Formula & Space group & Case & Method & Mean atomic volume [A^3/atom] \\
\hline
Cs$_3$Cl$_2$Br & Immm & uniaxial strain ∥ [100]: -3.6% & vdW-DF-cx & 43 \\